Calculated properties

Calculations on Cu_Nb in ferroelectric LN [#161] with DD-RSH-CAM (remark: less sure for a partly filled d or f shell; this method missed its lab check) yield an E(+3/+1) - E_VBM of 2.15 eV, an E_CBM - E(+3/+1) of 4.04 eV, an E(+1/0) - E_VBM of 2.51 eV, an E_CBM - E(+1/0) of 3.68 eV, an E(0/−3) - E_VBM of 2.63 eV and an E_CBM - E(0/−3) of 3.56 eV.

Calculations on P_O in β-gallium(III) oxide (on the O site with 4 Ga neighbours at a mean 2.01 Å, net spin 0 μB at charge +5 and 1 μB at charge +4) with HSE06 (remark: it has rearranged away from the named sites; the same atoms are lower as another defect; one charge is never the lowest (negative U); an unsure charge correction) yield an E(+5/+4) - E_VBM of 2.86 eV and an E_CBM - E(+5/+4) of 1.35 eV.

With rev-vdW-DF2, we obtain for OH on Se's site in free-standing monolayer GeSe (puckered) (remark: such values missed their lab check) an E(+1/−1) - E_VBM of 0.49 eV, an E_CBM - E(+1/−1) of 0.70 eV and a (+1/-1) transition level referenced to vacuum of -4.22 eV.

With r2SCAN+rVV10 on r2SCAN geometries, we obtain for an Ru atom dissolved interstitially in amorphous GeSe (mean over cells' lowest sites) (remark: not checked against measurements; a learned potential made the glass; charge or spin leaves the guest in some cells; inside a band) an E(+4/+3) - E_VBM of -0.19 eV and an E(+3/+2) - E_VBM of -0.02 eV.

Calculations on K_Ga in GaAl3P4 [#215] (an ordered alloy) with DD-RSH-CAM yield an E(+1/0) - E_VBM of 0.67 eV, an E_CBM - E(+1/0) of 1.80 eV, an E(0/−1) - E_VBM of 1.08 eV, an E_CBM - E(0/−1) of 1.38 eV, an E(−1/−2) - E_VBM of 1.48 eV and an E_CBM - E(−1/−2) of 0.98 eV.

Calculations on Ni_i in YAG (yttrium aluminum garnet) with r2SCAN with HSE06 band edges (remark: a lower state may be missing; less sure for a partly filled d or f shell; the host's gap may be too narrow) yield an E(+2/+1) - E_VBM of 3.11 eV, an E_CBM - E(+2/+1) of 3.14 eV, an E(+1/0) - E_VBM of 4.14 eV and an E_CBM - E(+1/0) of 2.11 eV.

Calculations on the Na_Zn–Ag_Zn complex in sphalerite (zinc sulphide) (in its lowest form at each charge) with r²SCAN (remark: not checked against measurements) yield an E(0/−1) - E_VBM of 0.03 eV, a pressure coefficient of ε(0/-1) − EV of -15 meV/GPa and a pressure derivative of the (0/-1) level depth below the conduction-band minimum of 73 meV/GPa.

Calculations on Cr on W's site beside O on Se's site in free-standing monolayer 2H-WSe2 with HSE06 (remark: such values missed their lab check) yield an E(+1/0) - E_VBM of -0.19 eV, an E_CBM - E(+1/0) of 2.27 eV and a (+1/0) transition level referenced to vacuum of -5.66 eV.

Calculations on Al on Si's site next to B on Si's site in diamond cubic Si [Fd-3m] (net spin 0 μB at charge 0 and 1 μB at charge -1) with DD-r2SCAN yield an E(0/−1) - E_VBM of 0.08 eV and an E_CBM - E(0/−1) of 1.06 eV.

Calculations on Ag_Ti in cubic perovskite STO with G0W0 from r2SCAN + r2SCAN relaxation energies (remark: less sure for a partly filled d or f shell; the host's gap is unsure; not converged with the cell's size; not checked against measurements) yield an E(−2/−3) - E_VBM of 2.27 eV.

Calculations on Ir_Ta in tantalum(V) nitride [#63] (on the 8f site with 6 N neighbours at a mean 2.09 Å) with G0W0 from r2SCAN + r2SCAN relaxation energies (remark: spin-orbit coupling matters here, and is left out; less sure for a partly filled d or f shell; a charge may not be stable; an unsure finite-size correction; not converged with the cell's size; not checked against measurements) yield an E(+6/+5) - E_VBM of 0.06 eV.

With r2SCAN with HSE06 band edges, we obtain for Ag on Ti's site in tetragonal BaTiO3 [P4mm] (remark: the perfect host is probably unstable at 0 K; less sure for a partly filled d or f shell; the host's gap is unsure) an E(−1/−2) - E_VBM of 1.32 eV, an E_CBM - E(−1/−2) of 1.99 eV, an E(−2/−3) - E_VBM of 1.97 eV and an E_CBM - E(−2/−3) of 1.33 eV.

With r2SCAN+rVV10 with HSE06 band edges, we obtain for Mo_i in orthorhombic antimony triselenide (remark: a lower state may be missing; less sure for a partly filled d or f shell; a charge may not be stable) an E(+5/+4) - E_VBM of 0.29 eV, an E_CBM - E(+5/+4) of 1.12 eV, an E(+4/+3) - E_VBM of 0.33 eV, an E_CBM - E(+4/+3) of 1.08 eV, an E(−2/−3) - E_VBM of 1.18 eV and an E_CBM - E(−2/−3) of 0.23 eV.

With HISS, we obtain for S_O in rutile stannic oxide [#136] (net spin 0 μB at charge +6 and 1 μB at charge +5, in a metastable form at charge +5) (remark: it has rearranged away from the named sites; one charge is never the lowest (negative U); the same atoms are lower as another defect; an unsure charge correction; this method missed its lab check) an E(+6/+5) - E_VBM of 2.48 eV and an E_CBM - E(+6/+5) of 1.57 eV.

With HSE06, we obtain for Pt_Mg in normal spinel magnesium aluminum oxide (remark: spin-orbit coupling matters here, and is left out; less sure for a partly filled d or f shell; the host's gap may be too narrow) an E(+3/+2) - E_VBM of 0.66 eV, an E_CBM - E(+3/+2) of 6.52 eV, an E(+2/+1) - E_VBM of 0.94 eV, an E_CBM - E(+2/+1) of 6.25 eV, an E(+1/0) - E_VBM of 2.90 eV and an E_CBM - E(+1/0) of 4.28 eV.

Calculations on the Ge_Si–C_Si complex in α-quartz silicon dioxide [#154] (net spin 1 μB at charge +1 and 0 μB at charge 0) with DD-r2SCAN yield an E(+1/0) - E_VBM of 2.62 eV and an E_CBM - E(+1/0) of 7.96 eV.